Calculated properties

With DFT-r2SCAN, we obtain for the (33-1) facet of monoclinic Be2Se3Zn (Cc, #9) a γ_surf of 0.50 J/m^2. With DFT-r2SCAN, we obtain for the (116) facet of tetragonal La2O4Pt (I4/mmm, #139) (remark: perhaps lowered by a distortion) a γ_surf of 1.04 J/m^2. Calculations on the (10-13) facet of hexagonal BaPbZn (P63/mmc, #194) with r2SCAN+rVV10 yield a γ_surf of 0.79 J/m^2. With DFT-r2SCAN, we obtain for the (100) facet of cubic O2Po (Fm-3m, #225) (remark: perhaps lowered by a distortion) a γ_surf of 0.67 J/m^2. Calculations on the (100) facet of monoclinic Ag2CdS2Se2Sn (C2, #5) with r2SCAN+rVV10 (remark: may be polar) yield a γ_surf of 0.94 J/m^2. Calculations on the (10-10) facet of hexagonal AuGaO2 (P63/mmc, #194) with DFT-r2SCAN yield a γ_surf of 0.88 J/m^2. With r2SCAN+rVV10, we obtain for the (110) surface of CaAl2SnAs4 (I-42m) a γ_surf of 0.66 J/m^2. Calculations on the (10-17) facet of rhombohedral K2O3Sn2 with r2SCAN+rVV10 yield a γ_surf of 0.55 J/m^2. Calculations on the (11-21) facet of hexagonal AcRh6Sn4 (P-6m2, #187) with DFT-r2SCAN yield a γ_surf of 1.44 J/m^2. With r2SCAN+rVV10, we obtain for the (20-5) surface of Sb3AsTe6 (P21/m) (remark: may be polar) a γ_surf of 0.21 J/m^2. With DFT-r2SCAN, we obtain for the (10-11) surface of AlHf4N3 (P63/mmc) a γ_surf of 2.13 J/m^2. Calculations on the (110) facet of orthorhombic AuSi (Cmcm, #63) with DFT-r2SCAN yield a γ_surf of 0.65 J/m^2. With r2SCAN+rVV10, we obtain for the (10-11) facet of rhombohedral In5NaS8 (R-3m, #166) (remark: may be polar) a γ_surf of 1.04 J/m^2. Calculations on the (010) facet of monoclinic AgCd2InS4 (Cm, #8) with r2SCAN+rVV10 yield a γ_surf of 0.53 J/m^2. Calculations on the (30-31) facet of WC-type NV with DFT-r2SCAN yield a γ_surf of 3.32 J/m^2. Calculations on the (10-17) surface of ScInTe2 (R-3m) with r2SCAN+rVV10 yield a γ_surf of 0.40 J/m^2.